Calculated properties

ScPt2In (space group Fm-3m) | DFT-r2SCAN | density: 13.02 g/cm^3 | E_hull (compound itself excluded from the hull): 12 meV/atom | E_coh: 5.44 eV/atom | total density of states (TDOS) at E_F: 0.43 per eV per atom
perovskite sodium iron trifluoride | r²SCAN+U | density: 3.72 g/cm^3 | E_hull (compound itself excluded from the hull): -2 meV/atom
Sc4Co3Ru (space group P4/mmm) | DFT-r2SCAN | density: 6.03 g/cm^3 | E_hull (compound itself excluded from the hull): 5 meV/atom | E_coh: 4.94 eV/atom | total density of states (TDOS) at E_F: 0.37 per eV per atom
Hf5O2N5 (space group C2/m) | DFT-r2SCAN | density: 11.88 g/cm^3 | E_hull (compound itself excluded from the hull): 57 meV/atom | E_coh: 7.49 eV/atom | total density of states (TDOS) at E_F: 0.08 per eV per atom
Ga3SiCN3 (space group Pm) | DFT-r2SCAN | density: 5.41 g/cm^3 | E_hull (compound itself excluded from the hull): 186 meV/atom | E_coh: 4.86 eV/atom
TiTaC2 (space group P4/mmm) | DFT-r2SCAN | density: 9.85 g/cm^3 | E_hull (compound itself excluded from the hull): -1 meV/atom | E_coh: 7.87 eV/atom | total density of states (TDOS) at E_F: 0.29 per eV per atom
SrZnSnSe4 (space group Fdd2) | r²SCAN+rVV10 | density: 5.01 g/cm^3 | E_hull (compound itself excluded from the hull): 3 meV/atom | E_coh: 3.64 eV/atom [experiment: SrZnSnSe4 (orthorhombic): density = 5.009 g/cm³ (X-ray density)]
AgIn3Sb2Te2 (space group P-4m2) | DFT-r2SCAN | density: 5.69 g/cm^3 | E_hull (compound itself excluded from the hull): 7 meV/atom | E_coh: 2.77 eV/atom
Cu2ZnSiTe2S2 (space group P1) | r²SCAN+rVV10 | density: 5.19 g/cm^3 | E_hull (compound itself excluded from the hull): 48 meV/atom | E_coh: 3.64 eV/atom
SrGa3Ge (space group I4mm) | DFT-r2SCAN | density: 5.70 g/cm^3 | E_hull (compound itself excluded from the hull): 44 meV/atom | E_coh: 3.25 eV/atom | total density of states (TDOS) at E_F: 0.23 per eV per atom
BaMg2O3 (space group P-3m1) | DFT-r2SCAN | density: 5.09 g/cm^3 | E_hull (compound itself excluded from the hull): 331 meV/atom | E_coh: 4.90 eV/atom
In2GaAs3 (space group I-4m2) | DFT-r2SCAN | density: 5.47 g/cm^3 | E_hull (compound itself excluded from the hull): 22 meV/atom | E_coh: 3.10 eV/atom
Al3Si (space group Pm-3m) | r²SCAN+rVV10 | density: 2.97 g/cm^3 | E_hull (compound itself excluded from the hull): 146 meV/atom | E_coh: 3.87 eV/atom | total density of states (TDOS) at E_F: 0.36 per eV per atom
SrHgSn (space group P63mc) | r²SCAN+rVV10 | density: 7.90 g/cm^3 | E_hull (compound itself excluded from the hull): -39 meV/atom | E_coh: 2.72 eV/atom | total density of states (TDOS) at E_F: 0.08 per eV per atom
ZrSb (space group Cmcm) | DFT-r2SCAN | density: 7.43 g/cm^3 | E_hull (compound itself excluded from the hull): -47 meV/atom | E_coh: 4.92 eV/atom | total density of states (TDOS) at E_F: 0.62 per eV per atom
Cs2Zr(BO3)2 (space group R-3m) | optB86b-vdW | density: 4.64 g/cm^3 | E_hull (compound itself excluded from the hull): -6 meV/atom